Simulation summary

Cs<sub>3</sub>TeO<sub>4</sub>F [P-43m, No. 215] / r2SCAN meta-GGA / theoretical max. energy gap near E<sub>F</sub>: 3.843 eV / theoretical energy of the lowest unoccupied state relative to the highest occupied state: 3.843 eV
Mo2Si3C5 [Imm2], (010) surface, 15.3 Å film / HSE12s / WF: 5.12 eV
β-RbCO<sub>2</sub>(010), 16.9 Å thick film / HSE06 hybrid DFT (remark: doubtful: it includes the strain energy of another functional's geometry) / surface energy: 1.63 J/m2
Ti2NbGe2 [P4/mbm], neutral Ti vacancy, 40-atom cell / r2SCAN+SOC / near-Fermi-level density of states (DOS, window half-width ≈ 0.4 eV): 0.553 states/eV per atom
NiAgCu<sub>2</sub>Al<sub>6</sub> [P3m1, No. 156], Fe substitutional on Ni, 1 of 4 replaced / r2SCAN meta-GGA / ΔE<sub>sub</sub>: 0.60 eV
CsNaPH(11-20) [P3m1, No. 156], 20.3 Å thick film / HSE06 hybrid DFT / theoretical electronic band gap: 1.57 eV
GaBNP [Pmc21] / r2SCAN meta-GGA / unit-cell parameter a: 3.232 Å / b: 5.680 Å / cell parameter along the c axis: 5.147 Å
ScSe2, Y substituting for Sc in a sheet, 1 in 12 / HSE06 hybrid DFT / ΔE<sub>sub</sub>: -0.35 eV
GaIn<sub>3</sub>N<sub>3</sub>As [Pm, No. 6] / DFT-LDA / near-Fermi-level density of states (DOS, window half-width ≈ 0.4 eV): 0.099 states/eV per atom
Zr3TiS8, neutral Zr vacancy in a sheet, 36-atom cell, from the pure elements / GGA-PBEsol / formation energy: 6.32 eV
Ga<sub>3</sub>Al<sub>4</sub>P<sub>6</sub>As [R3m, No. 160], neutral Cu at an interstitial site, relative to the pure elements, supercell of 56 atoms / r2SCAN+rVV10 / formation energy: 2.06 eV
triclinic InSeO3F [P-1], (001) face, film 13.1 angstroms in thickness / GGA-PBEsol / average nearest-neighbour interatomic distance: 1.855 Å / vertical distance between the film's topmost and bottommost nuclei: 12.08 Å / shortest nearest-neighbor distance: 1.694 Å
Cs2RhF4Cl2 [I4/mmm], (100) surface, 3.5 Å film / SevenNet-l3i5 (machine-learned potential) / surface energy: 0.15 J/m2
WFe<sub>3</sub> [Pm-3m, No. 221] / GGA-PBEsol / unit-cell parameter a: 3.582 Å / crystallographic density D<sub>x</sub>: 12.70 g cm⁻³ / average nearest-neighbour interatomic distance: 2.533 Å / shortest nearest-neighbor distance: 2.533 Å
HfTiMoNi, (110)-oriented film, around 9 angstroms thick, outermost nickel swapped out for platinum / GGA-PBEsol / average nearest-neighbour interatomic distance: 2.647 Å / vertical height h between the lowest and highest atoms: 6.809 Å / nearest-neighbour distance from a substitution site to the rest of the slab: 2.662 Å
Hg2Zn4SeTe5 [P3m1], Au substituting for Zn (site 1 of 4), 1 in 12 / GGA-PBEsol / theoretical energy of the lowest unoccupied state relative to the highest occupied state: 0.000 eV